{"compound": "CoSn2", "space_group": "I4/mcm", "method": "r2SCAN", "N(E) within ~0.4 eV of E_F [states/eV per atom]": 0.509}
{"compound": "Zr4Zn2In5", "space_group": "P2/m", "system": "mercury on the zinc site, x_Hg = 16.7%", "method": "r²SCAN+D3(BJ)-ATM", "N(E) within ~0.4 eV of E_F [states/eV per atom]": 0.418}
{"compound": "CaIn5O8", "space_group": "F-43m", "system": "Pb substituting for In (4-fold site), 1 in 20", "method": "TM", "N(E) within ~0.4 eV of E_F [states/eV per atom]": 0.075}
{"compound": "Ba2AgZn7", "space_group": "P-4m2", "system": "cadmium on the zinc site (site 3 of 5), 1 of 28 replaced", "method": "r²SCAN+D4", "N(E) within ~0.4 eV of E_F [states/eV per atom]": 0.573}
{"compound": "Ag2AlTe3", "space_group": "Cc", "system": "antimony on the tellurium site (site 3 of 3), 1 of 18 replaced", "method": "WC", "remark": "doubtful: the cells may differ in a second way, such as a distortion that only some of them made, so their differences needn't come from the stated change", "N(E) within ~0.4 eV of E_F [states/eV per atom]": 0.299}
{"compound": "Pd2Al", "space_group": "Pnma", "method": "MS-B86bl", "N(E) within ~0.4 eV of E_F [states/eV per atom]": 0.355}
{"compound": "Zr4Ru7Ge6", "space_group": "Im-3m", "system": "neutral Ru vacancy (12-fold site), 34-atom cell", "method": "PBEsol", "N(E) within ~0.4 eV of E_F [states/eV per atom]": 0.591}
{"compound": "YSc3Ni4", "space_group": "R-3m", "system": "neutral yttrium vacancy, supercell of 32 atoms", "method": "HSE06", "N(E) within ~0.4 eV of E_F [states/eV per atom]": 0.519}
{"compound": "C11b MoGe2", "method": "vdW-DF3-opt1", "N(E) within ~0.4 eV of E_F [states/eV per atom]": 0.265}
{"compound": "MgRuIrGe", "space_group": "F-43m", "system": "tin on the magnesium site, 1 of 8 replaced", "method": "TM", "N(E) within ~0.4 eV of E_F [states/eV per atom]": 0.289}
{"compound": "Y2Ni3ZnGa4", "space_group": "P-4m2", "system": "neutral nickel antisite on the yttrium site, supercell of 30 atoms", "method": "r²SCAN+rVV10", "N(E) within ~0.4 eV of E_F [states/eV per atom]": 0.599}
{"compound": "Ta4N5", "space_group": "I4/m", "system": "Ca substituting for Ta, 25% Ca", "method": "r²SCAN+SOC", "N(E) within ~0.4 eV of E_F [states/eV per atom]": 0.222}
{"compound": "Mg6GaSn", "space_group": "P4/mmm", "system": "neutral gallium antisite on the magnesium site (next to 8 Mg and 4 Sn), supercell of 32 atoms", "method": "r2SCAN", "N(E) within ~0.4 eV of E_F [states/eV per atom]": 0.353}
{"compound": "Sn2GeSi2", "space_group": "C2/m", "system": "antimony on the germanium site, 1 of 6 replaced", "method": "PBEsol", "remark": "doubtful", "N(E) within ~0.4 eV of E_F [states/eV per atom]": 0.297}
{"compound": "Ti5CuSb3", "space_group": "P63/mcm", "method": "v2-sregTM", "N(E) within ~0.4 eV of E_F [states/eV per atom]": 0.728}
{"compound": "YVOSe2", "space_group": "C2/m", "system": "barium on the yttrium site, 1 of 6 replaced", "method": "r2SCAN", "N(E) within ~0.4 eV of E_F [states/eV per atom]": 0.354, "spin polarization near the Fermi level [%]": 85.26, "total spin moment per cell [μ_B]": 11.56, "largest atomic spin magnetic moment [μ_B]": 1.934}
{"compound": "Hf4Se5Te3", "space_group": "P3m1", "system": "Sb substituting for Se (site 3 of 5), 1 in 15", "method": "OFR2", "remark": "doubtful: the average over energy may be far from the value at the Fermi level itself, and can even change the other way", "N(E) within ~0.4 eV of E_F [states/eV per atom]": 0.226}
{"compound": "Hf4In2BN", "space_group": "P-3m1", "system": "zinc on the indium site, 1 of 8 replaced", "method": "r2SCAN", "N(E) within ~0.4 eV of E_F [states/eV per atom]": 0.368}
{"compound": "La2Ru2Al", "space_group": "Immm", "system": "neutral lanthanum antisite on the aluminum site, supercell of 35 atoms", "method": "PBEsol", "N(E) within ~0.4 eV of E_F [states/eV per atom]": 0.680}
{"compound": "ScNi2Au", "space_group": "P4/mmm", "system": "neutral gold vacancy, supercell of 32 atoms", "method": "vdW-DF", "remark": "doubtful", "N(E) within ~0.4 eV of E_F [states/eV per atom]": 0.186}
{"compound": "Mg7In", "space_group": "Fm-3m", "system": "neutral indium vacancy, supercell of 64 atoms", "method": "optB88-vdW", "remark": "doubtful", "N(E) within ~0.4 eV of E_F [states/eV per atom]": 0.431}
{"compound": "MgNi3B", "space_group": "Pm-3m", "method": "r2SCAN", "remark": "doubtful: the average over energy may be far from the value at the Fermi level itself, and can even change the other way", "N(E) within ~0.4 eV of E_F [states/eV per atom]": 0.537}
{"compound": "SrCu3O4", "space_group": "Pm-3n", "system": "neutral copper vacancy, supercell of 32 atoms", "method": "HSE06", "N(E) within ~0.4 eV of E_F [states/eV per atom]": 0.244}
{"compound": "ZrAuInSn", "space_group": "Pmmm", "system": "neutral gold vacancy, supercell of 32 atoms", "method": "PBEsol", "N(E) within ~0.4 eV of E_F [states/eV per atom]": 0.420}
{"compound": "Hf3VC4", "space_group": "Pm-3m", "system": "tantalum on the hafnium site, 1 of 12 replaced", "method": "SOGGA", "N(E) within ~0.4 eV of E_F [states/eV per atom]": 0.337}
{"compound": "La2Ag3InAl4", "space_group": "P-4m2", "system": "zinc on the silver site (5-fold site), 1 of 12 replaced", "method": "HISS", "N(E) within ~0.4 eV of E_F [states/eV per atom]": 0.346}
{"compound": "Ca2TiPt3Si4", "space_group": "C222", "system": "palladium on the platinum site (4-fold site), 1 of 9 replaced", "method": "PBEsol", "N(E) within ~0.4 eV of E_F [states/eV per atom]": 0.489}
{"compound": "Ti3WCu2", "space_group": "P4/mmm", "system": "palladium on the copper site, x_Pd = 6.25%", "method": "PBEsol", "N(E) within ~0.4 eV of E_F [states/eV per atom]": 1.101}
{"compound": "AgCuAu2Sn2", "space_group": "Cmme", "method": "r2SCAN", "N(E) within ~0.4 eV of E_F [states/eV per atom]": 0.304}
{"compound": "CrRh4CuGa2", "space_group": "P4/mmm", "system": "lead on the gallium site (site 2 of 2), 1 of 8 replaced", "method": "r2SCAN", "N(E) within ~0.4 eV of E_F [states/eV per atom]": 0.534, "spin polarization near the Fermi level [%]": 3.96, "total spin moment per cell [μ_B]": 0.521, "largest atomic spin magnetic moment [μ_B]": 3.019}
{"compound": "TiNbCAs", "space_group": "P-3m1", "method": "OFR2", "N(E) within ~0.4 eV of E_F [states/eV per atom]": 0.291}
{"compound": "Sc3InN2", "space_group": "P6_3/mmc", "system": "carbon on the nitrogen site, 1 of 12 replaced", "method": "r2SCAN", "remark": "doubtful", "N(E) within ~0.4 eV of E_F [states/eV per atom]": 0.327}